Calculated properties

With r2SCAN shifted to the HSE06 gap, we obtain for rhombohedral sodium beta-alumina in R3m a direct absorption edge (α = 1 μm⁻¹) of 7.08 eV, a theoretical optical absorption onset relative to E_g of 0.71 eV, a direct absorption edge (α = 10 μm⁻¹) of 7.58 eV, a direct absorption coefficient at 589 nm of 0.00 per μm and an ideal solar cell efficiency η (thickness L = 0.5 μm, direct absorption) of 0.0 %.

With r2SCAN+rVV10 shifted to the HSE06 gap, we obtain for triclinic C9H16DyNaO9 in P-1 (remark: 4f levels left out) a direct absorption edge (α = 1 μm⁻¹) of 6.87 eV, a theoretical optical absorption onset relative to E_g of 0.34 eV, a direct absorption edge (α = 10 μm⁻¹) of 7.24 eV, a direct absorption coefficient at 589 nm of 0.00 per μm and an ideal solar cell efficiency η (thickness L = 0.5 μm, direct absorption) of 0.0 %.

With r2SCAN shifted to the HSE06 gap, we obtain for monoclinic Cs2ZrW3O12 in C2 a direct absorption edge (α = 1 μm⁻¹) of 4.64 eV, a theoretical optical absorption onset relative to E_g of 0.24 eV, a direct absorption edge (α = 10 μm⁻¹) of 5.16 eV, a direct absorption coefficient at 589 nm of 0.00 per μm and an ideal solar cell efficiency η (thickness L = 0.5 μm, direct absorption) of 0.0 %.

With r2SCAN shifted to the HSE06 gap, we obtain for Y6O5F8 in P21/c a direct absorption edge (α = 1 μm⁻¹) of 7.22 eV, a theoretical optical absorption onset relative to E_g of 0.42 eV, a direct absorption edge (α = 10 μm⁻¹) of 7.62 eV, a direct absorption coefficient at 589 nm of 0.00 per μm and an ideal solar cell efficiency η (thickness L = 0.5 μm, direct absorption) of 0.0 %.

Calculations on monoclinic Cd5(BO3)3Cl in Cm with r2SCAN shifted to the HSE06 gap yield a direct absorption edge (α = 1 μm⁻¹) of 4.60 eV, a theoretical optical absorption onset relative to E_g of 1.08 eV, a direct absorption edge (α = 10 μm⁻¹) of 5.61 eV, a direct absorption coefficient at 589 nm of 0.00 per μm and an ideal solar cell efficiency η (thickness L = 0.5 μm, direct absorption) of 0.0 %.

With r2SCAN+rVV10 shifted to the HSE06 gap, we obtain for monoclinic C7H8N4S in P2_1 a direct absorption edge (α = 1 μm⁻¹) of 3.77 eV, a theoretical optical absorption onset relative to E_g of 0.32 eV, a direct absorption edge (α = 10 μm⁻¹) of 3.87 eV, a direct absorption coefficient at 589 nm of 0.00 per μm and an ideal solar cell efficiency η (thickness L = 0.5 μm, direct absorption) of 0.3 %.

With r2SCAN shifted to the HSE06 gap, we obtain for tetragonal aluminum nitride in P4_2/mnm a direct absorption edge (α = 1 μm⁻¹) of 5.33 eV, a theoretical optical absorption onset relative to E_g of 0.13 eV, a direct absorption edge (α = 10 μm⁻¹) of 6.22 eV, a direct absorption coefficient at 589 nm of 0.00 per μm and an ideal solar cell efficiency η (thickness L = 0.5 μm, direct absorption) of 0.0 %.

With r2SCAN+rVV10 shifted to the HSE06 gap, we obtain for triclinic CsNaSiS3 in P-1 a direct absorption edge (α = 1 μm⁻¹) of 4.36 eV, a theoretical optical absorption onset relative to E_g of 0.15 eV, a direct absorption edge (α = 10 μm⁻¹) of 4.97 eV, a direct absorption coefficient at 589 nm of 0.00 per μm and an ideal solar cell efficiency η (thickness L = 0.5 μm, direct absorption) of 0.0 %.

With r2SCAN shifted to the HSE06 gap, we obtain for TlBa2(OH)7 in C2/c a direct absorption edge (α = 1 μm⁻¹) of 4.57 eV, a theoretical optical absorption onset relative to E_g of 0.46 eV, a direct absorption edge (α = 10 μm⁻¹) of 5.19 eV, a direct absorption coefficient at 589 nm of 0.00 per μm and an ideal solar cell efficiency η (thickness L = 0.5 μm, direct absorption) of 0.0 %.

With r2SCAN+rVV10 shifted to the HSE06 gap, we obtain for tetragonal titanium tetrafluoride in I4/mmm a direct absorption edge (α = 1 μm⁻¹) of 6.14 eV, a theoretical optical absorption onset relative to E_g of 1.13 eV, a direct absorption edge (α = 10 μm⁻¹) of 6.49 eV, a direct absorption coefficient at 589 nm of 0.00 per μm and an ideal solar cell efficiency η (thickness L = 0.5 μm, direct absorption) of 0.0 %.

With r2SCAN+rVV10 shifted to the HSE06 gap, we obtain for triclinic C18H14Cl4N2O6 in P-1 a direct absorption edge (α = 1 μm⁻¹) of 3.16 eV, a theoretical optical absorption onset relative to E_g of 0.10 eV, a direct absorption edge (α = 10 μm⁻¹) of 4.54 eV, a direct absorption coefficient at 589 nm of 0.00 per μm and an ideal solar cell efficiency η (thickness L = 0.5 μm, direct absorption) of 1.3 %.

With r2SCAN shifted to the HSE06 gap, we obtain for hexagonal ErCo(CN)6 in P6_3/mmc (remark: 4f levels left out) a direct absorption edge (α = 1 μm⁻¹) of 6.45 eV, a theoretical optical absorption onset relative to E_g of 0.32 eV, a direct absorption edge (α = 10 μm⁻¹) of 6.66 eV, a direct absorption coefficient at 589 nm of 0.00 per μm and an ideal solar cell efficiency η (thickness L = 0.5 μm, direct absorption) of 0.0 %.

Calculations on Dy3BiO7 in Cmcm with r2SCAN shifted to the HSE06 gap (remark: 4f levels left out) yield a direct absorption edge (α = 1 μm⁻¹) of 3.06 eV, a theoretical optical absorption onset relative to E_g of 0.32 eV, a direct absorption edge (α = 10 μm⁻¹) of 3.77 eV, a direct absorption coefficient at 589 nm of 0.00 per μm and an ideal solar cell efficiency η (thickness L = 0.5 μm, direct absorption) of 3.4 %.

Calculations on tetragonal BaPbF4 in P4/mmm with r2SCAN shifted to the HSE06 gap+SOC yield a direct absorption edge (α = 1 μm⁻¹) of 6.08 eV, a theoretical optical absorption onset relative to E_g of 1.08 eV, a direct absorption edge (α = 10 μm⁻¹) of 6.23 eV, a direct absorption coefficient at 589 nm of 0.00 per μm and an ideal solar cell efficiency η (thickness L = 0.5 μm, direct absorption) of 0.0 %.

With r2SCAN+rVV10 shifted to the HSE06 gap, we obtain for K2AgSbCl6 in P-1 a direct absorption edge (α = 1 μm⁻¹) of 3.50 eV, a theoretical optical absorption onset relative to E_g of 0.86 eV, a direct absorption edge (α = 10 μm⁻¹) of 3.53 eV, a direct absorption coefficient at 589 nm of 0.00 per μm and an ideal solar cell efficiency η (thickness L = 0.5 μm, direct absorption) of 0.9 %.

Calculations on trigonal CdNi2Cl6 in P-31m with r2SCAN+U+rVV10 shifted to the HSE06 gap yield a direct absorption edge (α = 1 μm⁻¹) of 4.61 eV, a theoretical optical absorption onset relative to E_g of 0.13 eV, a direct absorption edge (α = 10 μm⁻¹) of 4.84 eV, a direct absorption coefficient at 589 nm of 0.00 per μm and an ideal solar cell efficiency η (thickness L = 0.5 μm, direct absorption) of 0.0 %.

With r2SCAN shifted to the HSE06 gap, we obtain for monoclinic NaGa(SO4)2 in C2/m a direct absorption edge (α = 1 μm⁻¹) of 7.51 eV, a theoretical optical absorption onset relative to E_g of 0.94 eV, a direct absorption edge (α = 10 μm⁻¹) of 7.83 eV, a direct absorption coefficient at 589 nm of 0.00 per μm and an ideal solar cell efficiency η (thickness L = 0.5 μm, direct absorption) of 0.0 %.

With r2SCAN shifted to the HSE06 gap, we obtain for tetragonal Li2BeCl4 in I-42m a direct absorption edge (α = 1 μm⁻¹) of 7.75 eV, a theoretical optical absorption onset relative to E_g of 0.14 eV, a direct absorption edge (α = 10 μm⁻¹) of 8.26 eV, a direct absorption coefficient at 589 nm of 0.00 per μm and an ideal solar cell efficiency η (thickness L = 0.5 μm, direct absorption) of 0.0 %.

Calculations on triclinic C10H10N4S in P-1 with r2SCAN+rVV10 shifted to the HSE06 gap yield a direct absorption edge (α = 1 μm⁻¹) of 3.21 eV, a theoretical optical absorption onset relative to E_g of 0.12 eV, a direct absorption edge (α = 10 μm⁻¹) of 3.32 eV, a direct absorption coefficient at 589 nm of 0.00 per μm and an ideal solar cell efficiency η (thickness L = 0.5 μm, direct absorption) of 2.6 %.

With r2SCAN+rVV10 shifted to the HSE06 gap, we obtain for Rb2NaLiS2 in Ibam a direct absorption edge (α = 1 μm⁻¹) of 3.79 eV, a theoretical optical absorption onset relative to E_g of 0.11 eV, a direct absorption edge (α = 10 μm⁻¹) of 4.50 eV, a direct absorption coefficient at 589 nm of 0.00 per μm and an ideal solar cell efficiency η (thickness L = 0.5 μm, direct absorption) of 0.3 %.

With r2SCAN+rVV10 shifted to the HSE06 gap, we obtain for trigonal Bi3TeCl7 in P3m1 a direct absorption edge (α = 1 μm⁻¹) of 3.44 eV, a theoretical optical absorption onset relative to E_g of 0.38 eV, a direct absorption edge (α = 10 μm⁻¹) of 3.55 eV, a direct absorption coefficient at 589 nm of 0.00 per μm and an ideal solar cell efficiency η (thickness L = 0.5 μm, direct absorption) of 1.3 %.

With r2SCAN shifted to the HSE06 gap, we obtain for monoclinic Pr3ReO8 in P2_1/c (remark: 4f levels left out) a direct absorption edge (α = 1 μm⁻¹) of 3.17 eV, a theoretical optical absorption onset relative to E_g of 0.08 eV, a direct absorption edge (α = 10 μm⁻¹) of 3.44 eV, a direct absorption coefficient at 589 nm of 0.00 per μm and an ideal solar cell efficiency η (thickness L = 0.5 μm, direct absorption) of 2.8 %.

Calculations on monoclinic CsTiSbO4 in P2_1/m with r2SCAN+rVV10 shifted to the HSE06 gap yield a direct absorption edge (α = 1 μm⁻¹) of 4.42 eV, a theoretical optical absorption onset relative to E_g of 0.08 eV, a direct absorption edge (α = 10 μm⁻¹) of 4.56 eV, a direct absorption coefficient at 589 nm of 0.00 per μm and an ideal solar cell efficiency η (thickness L = 0.5 μm, direct absorption) of 0.0 %.

With r2SCAN shifted to the HSE06 gap, we obtain for tetragonal Ra2Mn2OSe2F2 in I4/mmm a direct absorption edge (α = 1 μm⁻¹) of 3.20 eV, a theoretical optical absorption onset relative to E_g of 0.59 eV, a direct absorption edge (α = 10 μm⁻¹) of 4.03 eV, a direct absorption coefficient at 589 nm of 0.00 per μm and an ideal solar cell efficiency η (thickness L = 0.5 μm, direct absorption) of 2.3 %.

Calculations on tetragonal Rb3FeCl5 in I422 with r2SCAN+U+rVV10 shifted to the HSE06 gap yield a direct absorption edge (α = 1 μm⁻¹) of 3.95 eV, a theoretical optical absorption onset relative to E_g of 0.27 eV, a direct absorption edge (α = 10 μm⁻¹) of 5.79 eV, a direct absorption coefficient at 589 nm of 0.00 per μm and an ideal solar cell efficiency η (thickness L = 0.5 μm, direct absorption) of 0.0 %.

Calculations on triclinic Cd(CH4N2S)2(SCN)2·2H2O in P-1 with r2SCAN+rVV10 shifted to the HSE06 gap yield a direct absorption edge (α = 1 μm⁻¹) of 4.86 eV, a theoretical optical absorption onset relative to E_g of 0.13 eV, a direct absorption edge (α = 10 μm⁻¹) of 5.25 eV, a direct absorption coefficient at 589 nm of 0.00 per μm and an ideal solar cell efficiency η (thickness L = 0.5 μm, direct absorption) of 0.0 %.

With r2SCAN shifted to the HSE06 gap, we obtain for monoclinic Ba2O(OH)2 in C2/m a direct absorption edge (α = 1 μm⁻¹) of 4.70 eV, a theoretical optical absorption onset relative to E_g of 0.34 eV, a direct absorption edge (α = 10 μm⁻¹) of 5.65 eV, a direct absorption coefficient at 589 nm of 0.00 per μm and an ideal solar cell efficiency η (thickness L = 0.5 μm, direct absorption) of 0.0 %.

With r2SCAN+U shifted to the HSE06 gap, we obtain for tetragonal K2MnCl2F4 in I4/mmm a direct absorption edge (α = 1 μm⁻¹) of 3.52 eV, a theoretical optical absorption onset relative to E_g of 0.35 eV, a direct absorption edge (α = 10 μm⁻¹) of 3.55 eV, a direct absorption coefficient at 589 nm of 0.00 per μm and an ideal solar cell efficiency η (thickness L = 0.5 μm, direct absorption) of 1.3 %.

With r2SCAN+rVV10 shifted to the HSE06 gap, we obtain for triclinic C8H12Cd2O11 in P-1 a direct absorption edge (α = 1 μm⁻¹) of 6.35 eV, a theoretical optical absorption onset relative to E_g of 0.18 eV, a direct absorption edge (α = 10 μm⁻¹) of 6.99 eV, a direct absorption coefficient at 589 nm of 0.00 per μm and an ideal solar cell efficiency η (thickness L = 0.5 μm, direct absorption) of 0.0 %.

Calculations on triclinic C15H20O3 in P-1 with r2SCAN+rVV10 shifted to the HSE06 gap yield a direct absorption edge (α = 1 μm⁻¹) of 5.29 eV, a theoretical optical absorption onset relative to E_g of 0.04 eV, a direct absorption edge (α = 10 μm⁻¹) of 5.31 eV, a direct absorption coefficient at 589 nm of 0.00 per μm and an ideal solar cell efficiency η (thickness L = 0.5 μm, direct absorption) of 0.0 %.

Calculations on orthorhombic LiNiAsO4 in Imma with r2SCAN+U shifted to the HSE06 gap yield a direct absorption edge (α = 1 μm⁻¹) of 5.18 eV, a theoretical optical absorption onset relative to E_g of 0.58 eV, a direct absorption edge (α = 10 μm⁻¹) of 5.40 eV, a direct absorption coefficient at 589 nm of 0.00 per μm and an ideal solar cell efficiency η (thickness L = 0.5 μm, direct absorption) of 0.0 %.

With r2SCAN+U shifted to the HSE06 gap, we obtain for tetragonal Ca2CrTaO6 in I4/m a direct absorption edge (α = 1 μm⁻¹) of 4.80 eV, a theoretical optical absorption onset relative to E_g of 0.75 eV, a direct absorption edge (α = 10 μm⁻¹) of 4.98 eV, a direct absorption coefficient at 589 nm of 0.00 per μm and an ideal solar cell efficiency η (thickness L = 0.5 μm, direct absorption) of 0.0 %.